adsorbed Co(PF3)3 on Co(0001) by optB88-vdW//rev-vdW-DF2 (remark: the same calculation in rev-vdW-DF2 missed its lab check; a bond is so stretched that an adsorbate may be little more than its pieces; a ligand is bound by another atom than usual; some starts fell apart, so it may be short-lived) => formation energy w.r.t. Co(s) + HF(g) + PH3(g) + H2(g) -7.73 eV
otherwise clean Si(001)-2×1, with one C atom in the nearest like top site that isn't bonded to the site, reaction SiH3* → SiH2* + H* (decomposition of an adsorbed fragment; the group's H moves to a surface Si atom that is three or more bonds from its site) at the two atoms of one dimer (Si-SiH3 and Si-H), 2.36 nm² cell by transition-state theory on RPBE//r2SCAN+rVV10 (remark: r2SCAN+rVV10 missed its lab check on barriers; a bare dimer is flat rather than buckled in some state; a lower path may exist; a spin crossing wasn't calculated; a structure isn't fully relaxed; its electronic state is in doubt) => lg(k/s⁻¹) at 400 °C 4.7, lg(k/s⁻¹) at 600 °C 6.5, lg(k/s⁻¹) at 800 °C 7.7, lg(k/s⁻¹) at 1000 °C 8.5
NbAl3 (I4/mmm), D022 structure, under a constant hydrostatic tension of 2 GPa, in tension along [100], other stresses relaxed, stress and strain counted from the hydrostatic state by DFT-r2SCAN (remark: not checked against measurements; in r2SCAN an instability sets in before the peak) => ideal tensile strength (ITS, first local maximum in true stress) 23.8 GPa, engineering tensile strain at peak stress 15.7 %
Br/Mo(110) at a coverage of 1.2 atoms/nm², recoil ejection of MoBr from the surface, kick along the outward normal to the group MoBr as a whole with ligands that it shared with its neighbours, which has 10 Mo-Mo and 2 Br-Mo bonds to the surface and whose Mo lies 2.09 Å below the highest atom, 0.84 nm² cell at 0 K by RPBE on r2SCAN geometries (remark: the same calculation in r2SCAN missed its lab check on differences between elements' cohesive energies) => frozen-fragment dissociation energy for loss of neutral MoBr 7.53 eV
a Si vacancy near the interface of HfO2 on Si(001), 0.3 Å into the Si from interface 2, the lower (001) face of Si against HfO2, at a site bonded to 2 O + 2 Si by DFT-HSE06 (remark: one site in one model) => total spin moment in charge state -3 1 μB, d(O–O), shortest across the vacancy in the -3 charge state 2.67 angstrom, largest local magnetic moment by Hirshfeld analysis, on Si, charge state -3 0.22 μB
amorphous layers of HfO2 and SiO2 between TiN(001) contacts with 1.7 × 10¹⁴ cm⁻² of additional oxygen, O atom (bonded to 2 Si at 1.61 to 1.65 Å with an angle of 144°; 2.7 Å from the defect's centre; 4.7 Å into the amorphous SiO2 from the electrode's outer plane) at N on O's site (2.1 Å into the amorphous SiO2 from the electrode's outer plane) in a stack by r2SCAN ΔSCF (remark: atoms' shifts narrowly missed their lab check; one small model of the interface; the stack has a lower, rebuilt form; the shift's zero is unsure by a few tenths of an eV; includes this model's interface dipole) => O 1s XPS peak shift toward higher binding energy relative to the mean line of defect-free a-HfO2 at 3–5.5 Å from the metal 0.77 eV
orthorhombic Pbca (antipolar) Hf0.5Zr0.5O2 doped with Mg at a 3.12% cation-site fraction and O-deficient through 1.56% compensating and 1.56% uncompensated O-site vacancies, zero pressure, one Zr16Hf15MgO62 SQS by DFT (LDA) (remark: not checked against measurements) => shortest lattice parameter of the pseudocubic cell 4.971 angstrom, intermediate edge length of the pseudocubic cell 5.023 angstrom, longest pseudocubic lattice constant 5.169 angstrom
rock salt MgO, N(O)–Ti(Mg), charge -1, spin 1, about C2 symmetry, nucleus: O with 5 Mg at 2.03 to 2.14 Å and 1 Ti at 2.19 Å, 2.19 Å from the atom with the most spin, mean of 2 alike by r2SCAN on HSE06 geometries (remark: in a test radical the isotropic part was over 25% off the all-electron value) => Fermi contact hyperfine coupling a_iso of ¹⁷O -1.50 MHz, A_dip(¹⁷O) (A∥ = A_iso + 2A_dip) -1.56 MHz
WOCl4_ads + H_ads → WOCl3_ads + HCl_ads on the Si-terminated tetragonal WSi2(112) surface pre-covered by 7.2 hydrogen atoms per square nanometre, 1.24 nm² surface supercell by harmonic transition-state theory on optB88-vdW//rev-vdW-DF2 (remark: the same calculation in rev-vdW-DF2 missed its lab check on clean surfaces' barriers; the layer rearranges into a higher form than its reference, and a lower one may exist; the barrier may be too high, as the path starts above the reactants' lowest state; the barrier may be too low, as DFT didn't follow the whole path; DFT didn't follow the whole path; may be too fast, as any rise to the separated fragments isn't counted; further bonds break past the saddle) => log10 k_fwd (s⁻¹ per site, unit coverages) at 200 °C -8.5, log10 k_fwd (s⁻¹ per site, unit coverages) at 300 °C -4.7, log10 k_fwd (s⁻¹ per site, unit coverages) at 400 °C -2.0
interstitial H near the interface of Si3N4 on Si(111), 0.6 Å into the amorphous Si3N4 from interface 1, bonded to 1 N at charge +1, bonded to 1 Si at charge -1 by DFT-r2SCAN (remark: one site in one model; one charge is only metastable; its rebonding leaves an atom further out short of a bond; its depth differs with its charge; the same calculation in HSE06 missed its lab check) => ε(+1/0) − E_VBM, Si 2.92 eV
hexagonal ZnO (P63mc), WZ, uniaxial strain ⊥ (10-10), laterally clamped by DFT-r2SCAN => in-plane normal stress along [-12-10] at maximum stress (tension positive) 10.5 GPa, in-plane normal stress σ ⊥ [-12-10] at σ_max (+ for tension) 10.8 GPa, d_min(Zn–O) at peak stress (neighbor pairs of the unstrained lattice) 2.02 angstrom, d_max(Zn–O) at peak stress over pairs that are neighbors at zero strain 2.22 angstrom
Zn+Sn co-substituted rocksalt GaN (cation-site fractions: 16.7% Zn, 16.7% Sn), zero pressure, one Ga32Zn8Sn8N48 SQS by r2SCAN+rVV10 => cell volume normalized per cation site 19.93 Å^3
reaction Hf(CH3O)(MeCp)2(NH2)* + H* → Hf(MeCp)2(NH2)* + CH3OH* on Hf/N-terminated HfN(100) by optB88-vdW//rev-vdW-DF2 (remark: the same calculation in rev-vdW-DF2 missed its lab check; the barrier may be too low, as DFT didn't follow the whole path; the barrier may be far too high, as the path may not begin at the reactant's lowest pose) => activation barrier with respect to the separately adsorbed reactants 3.35 eV
Ru (Fm-3m), in tension along [221], other stresses relaxed by DFT-r2SCAN (remark: past the first instability in r2SCAN) => volumetric strain at a tensile strain of 5% 2.9 %, volumetric strain at a tensile strain of 7.5% 4.4 %, volumetric strain at a tensile strain of 10% 5.9 %, volumetric strain at a tensile strain of 12.5% 7.2 %, volumetric strain at a tensile strain of 15% 8.2 %, volumetric strain at a tensile strain of 16.2% 8.6 %
the gas-phase dissociative ionization e⁻ + TeMe(NiPr2) → Te(NiPr2) + CH3⁺ + 2 e⁻ by r2SCAN-D4//ωB97X-D3(BJ) (remark: not checked against measurements) => thermochemical onset at 0 K 11.93 eV
Si–C bond breaking by F⁻ in aqueous solution for SiF3–CF3, a cluster model of an unexposed or plasma-treated low-k dielectric film, 3 added explicit waters, c(etchant) = 1 mol/L, along the associative path by LC-ωPBE-D3(BJ)/SMD//B3LYP-D4 (remark: this method missed its lab check; no saddle was found, so a constrained structure stands in for it) => relative Gibbs energy of TS1 (Si-F formation, 25 °C, separated reactants taken as zero) 33.4 kJ/mol
Hf0.5Zr0.5O2 (Pca2₁), uniform switching with polar-spacer interchange, (011) film, ε_biax = +2%, one quasirandom Hf16Zr16O64 cell by HSE06 on r2SCAN+rVV10 geometries (remark: not checked against measurements) => ΔE_sw (switching barrier) 61.5 meV per formula unit
α-AlF3 (11-20), ligand transfer F* + HI → I* + HF, which hands I to a top Al atom (originally bonded to 5 F), surface unit cell of 1.39 nm² by r2SCAN+rVV10 (remark: not checked against measurements) => energy of the deepest minimum found relative to the separated reactants -1.01 eV, reaction energy from the strongest-bound state located to the separated products 1.37 eV
gas-phase dissociation MgCp(iPr)⁻ → MgCp⁻ + iPr by ωB97M-V//ωB97X-D3(BJ) (remark: not checked against measurements; the ion is at best metastable) => 0 K dissociation energy 1.14 eV
NbSi2 (P6222), Ge on Nb's site by RPBE on r2SCAN geometries (remark: not checked against measurements) => Ge impurity formation energy, referenced to bulk Ge and bulk Nb 4.74 eV
bare (111)-oriented iridium surface, reacted dicobalt hexacarbonyl tert-butylacetylene (split into C10H9Co2O4 (on Ir), 2 × CO (on Ir) and H (on Ir)), surface concentration Γ = 0.63 nm⁻² by r2SCAN on r2SCAN+rVV10 geometries (remark: other products may be lower) => Φ_(surface+adsorbate) 5.52 eV
NiAl (110) (bare starting surface, added chlorine coverage 4.3 nm⁻²), recoil ejection of Al from the surface, kick along the outward normal to the Al atom, which has 6 Al-Ni, 4 Al-Al and 1 Al-Cl bonds to the surface and lies 1.92 Å below the highest atom, 0.92 nm² cell at 0 K, one trajectory after a recoil of 9.264 eV by r2SCAN molecular dynamics => F_restoring on Al at t = 6.7 fs 2.68 eV/Å, F_restoring on Al at t = 13.94 fs 4.76 eV/Å, F_restoring on Al at t = 22.16 fs 2.38 eV/Å, F_restoring on Al at t = 30.9 fs 1.17 eV/Å, F_restoring on Al at t = 40.14 fs 0.90 eV/Å, F_restoring on Al at t = 51.67 fs 0.89 eV/Å
amorphous oxide with a metal composition of In:Ga:Zn = 1:2:1, O atom (bonded to 2 Ga and 1 Zn at 1.88 to 1.95 Å), quenched, defect-free, sample ID 7 by HSE06 on r2SCAN geometries (remark: such values missed their lab check; a learned potential made the glass) => C_Q(¹⁷O) 5.70 MHz
gaseous MoCpH, name: (cyclopentadienyl)hydridomolybdenum by binary-encounter-Bethe (BEB) theory on G0W0 levels//ωB97X-D3(BJ) (remark: not checked against measurements; a ground state's spin is unsure) => 50 eV total electron ionisation (EI) cross-section 19.0 Å², 70 eV total electron ionisation (EI) cross-section 19.6 Å², 100 eV total electron ionisation (EI) cross-section 18.7 Å², 200 eV total electron ionisation (EI) cross-section 14.5 Å², 500 eV total electron ionisation (EI) cross-section 8.42 Å², 1000 eV total electron ionisation (EI) cross-section 5.08 Å²
Si0.5Ge0.5(100) 2×1 with a single Cl bonded to each dimer atom, etch step Cl(g) → Cl (on the site's own Ge), with none of the surface's bonds parted, though Ge-Ge is stretched to 3.0 Å (the first reaction of Cl• near the Ge-Si dimer bond of (*Ge)2(*SiCl)GeCl), initial-state d(Ge–Cl) = 2.16 Å, d(Ge–Ge) = 2.44, 2.45 Å, d(Ge–Si) = 2.47 Å, 1.22 nm² surface cell by r2SCAN+rVV10 (remark: not checked against measurements; one random arrangement of the alloy; without the halogen atom's spin-orbit coupling) => E_ads of the reactant prior to reaction (more negative = stronger binding) -0.26 eV
elementary step MoBr4* → MoBr3* + Br* on the Si termination of tetragonal MoSi2(112) at 7.3 nm⁻² H precoverage, 1.24 nm² surface supercell by harmonic transition-state theory on rev-vdW-DF2 (remark: this method missed its lab check on clean surfaces' barriers; the surface itself rearranges; the layer rearranges into a higher form than its reference, and a lower one may exist; may be too fast, as any rise to the separated fragments isn't counted) => log10(k_1/s⁻¹), forward step, T = 200 °C 11.9, log10(k_1/s⁻¹), forward step, T = 300 °C 12.0, log10(k_1/s⁻¹), forward step, T = 400 °C 12.0, log10 of the probability of reaction per impinging gas molecule at 300 °C, provided the layer does not block it 0.0
reaction Pt(CH3)3(Cp)* → Pt(cyclo[CCHCHCHCH])(CH3)3* + H* on Pt(111) by optB88-vdW//rev-vdW-DF2 (remark: this method puts whole depositions too far uphill; an adsorbate's ring lies on the surface, and has nearly left its metal; a pose with a barely broken bond is lower) => reaction energy E_rxn, non-interacting separate adsorbates -1.46 eV
clean Si(001)-2×1, band of the wag of GeH2 bonded to Ge (mixed with the wag of H bonded to Ge and Si; the higher in wavenumber of 2 such; one mode per cell) at the reacting site after the step Ge2H6(g) → Ge2H5* + H* (at the two atoms of one dimer (bare Si and bare Ge)), 2.4 nm² cell by DFT-PBEsol (remark: the product may have lower forms) => harm. freq. 703 cm-1
O3 on β-Si3N4(0001) with 6.0 Cl and 6.0 NH per nm², molecularly adsorbed at 0.67 per nm² by r2SCAN+rVV10 (remark: not checked against measurements; at best metastable, as a reacted form is lower in r2SCAN+rVV10) => adsorption energy, defined as E(adsorbate/surface) − E(surface) − E(free adsorbate) -0.22 eV
arsenic vacancy near the HfO2/GaAs(110) interface, IF 1, upper (110) GaAs face against HfO2, depth 3.1 Å in GaAs, NN: 4 Ga by DFT-HSE06 (remark: one site in one model; a metastable level; the defect moves or rebonds away from this site; this method missed its lab check) => defect transition level (+1/0) above E_V of GaAs 0.79 eV, distance below the GaAs CBM of the Fermi level at which charge states +1 and 0 have equal formation energy 0.46 eV, E_t − E_v (+1/0), a-HfO2 4.25 eV, CTL (+1/0) depth below the a-HfO2 CBM 1.31 eV, defect transition level (0/-1) above E_V of GaAs 0.38 eV, distance below the GaAs CBM of the Fermi level at which charge states 0 and -1 have equal formation energy 0.87 eV
reaction Ti(N(CH3)2)2Cl2* + H* → Ti(N(CH3)2)Cl2* + HN(CH3)2* on Al-terminated Al3Ti(110) precovered with 17.1 H per nm², 1.4 nm² surface supercell by r2SCAN+rVV10//rev-vdW-DF2 (remark: the same calculation in rev-vdW-DF2 missed its lab check on clean surfaces' barriers; the surface itself rearranges; the layer rearranges into a higher form than its reference, and a lower one may exist; the search may have missed a lower arrangement of the layer) => ΔE_TS relative to the clean surface (gas-phase reference for both) 1.00 eV
As dangling bond (backed by two Ga and one As) with added NH2 near the interface of Al2O3 on As-terminated GaAs(001), 1.2 Å from interface 2 on the GaAs side, bottom As-terminated GaAs(001) surface in contact with Al2O3 by DFT-r2SCAN (remark: one site in one model; the site was built around H, so may be tight; a lower structure may be missing; the passivant also bonds to other atoms; not checked against measurements) => energy of the passivation reaction with N2 and H2 molecules as atom reservoirs, Fermi level at the mid-gap of GaAs, exothermic < 0 -0.30 eV, NH3-based passivation reaction energy with 1/2 H2 by-product (negative if exothermic), Fermi energy at mid-gap of GaAs 0.69 eV